Computed values

| Crystal | Symmetry | System | Functional | Remark | Result | expt. |
|---|---|---|---|---|---|---|
| (100) CdBiS2Br surface | C2/m, #12 | 19.9 Å thick | r²SCAN | - | electron affinity (EA) 4.14 eV | - |
| TaNb3Sb4 | Pmm2, #25 | neutral Sb antisite on the Ta site (Sb(Ta)), 32-atom host supercell | r²SCAN | - | calculated E_LUMO − E_HOMO 0.000 eV | - |
| zinc-blende CdTe | F-43m | - | LDA | - | Hill-averaged shear modulus GH 15.03 GPa; modulus of elasticity (Hill average) 40.68 GPa; elastic tensor component C11 58.33 GPa; elastic tensor component C12 40.17 GPa; elastic tensor component C44 21.07 GPa; Poisson's ratio νH in the Hill approximation 0.353 | shear modulus = 14 GPa (polycrystal, 298 K), Young's modulus = 35.9 GPa (ceramic, 298 K, hot pressed), C11 = 53.3 GPa (cubic, single crystal, 300 K, ultrasonic or resonance frequency), C12 = 36.81 GPa (zincblende, 298 K), C44 = 19.6 GPa (zinc blende), Poisson's ratio = 0.41 (zincblende) |
| Zn3SSeTe | P3m1, #156 | neutral Zn vacancy (V(Zn)) (next to 1 S and 3 Se), 36 atoms per supercell, pure elements as reference | r2SCAN+rVV10 | doubtful: it includes the strain energy of another functional's geometry | formation energy E_f 3.36 eV | - |
| Al4Sb3As | P-43m, #215 | - | revPBE | - | effective mass of electrons 0.17 m_e | - |
| IrCo2Pt | I-4m2 | (100) surface, 3.7 Å film | PBE | - | DOS within ~0.2 eV of EF 1.543 states/eV per atom; spin polarisation near the Fermi level -44.77 %; largest atomic spin magnetic moment 2.025 μ_B | - |
| Ga2SeS | P-3m1, #164 | - | PBE | doubtful: it includes the strain energy of another functional's geometry | heat of formation -0.60 eV atom⁻¹ | - |
| ThAu | Cmcm, #63 | neutral H interstitial (H(i)), 24-atom simulation cell, +1.5% equibiaxial strain parallel to (001) | PBEsol | - | DOS within ~0.4 eV of EF 0.947 states/eV per atom | - |